Calculated properties

compound  case  method  remark  initial-state O 1s binding-energy shift (relative to its element's mean in the defect-free film) [eV]  initial-state O 1s binding-energy shift (relative to the same atom without the defect) [eV]
amorphous In-Zn oxide (In:Zn = 1:1)  O atom (bonded to 4 In; 2.75 Å from the defect) at an O vacancy holding one H (charge +1; as H on metal; the missing O was bonded to 3 In and 1 Zn; nearest metals Zn at 1.8 Å, In at 2.2 Å, In at 2.3 Å, In at 2.8 Å and In at 2.9 Å)  r2SCAN meta-GGA  not checked against measurements; a learned potential made the glass; without the cell's charged background, about 0.2 eV higher per unit of positive charge; with the core hole its sign may differ  0.43  0.05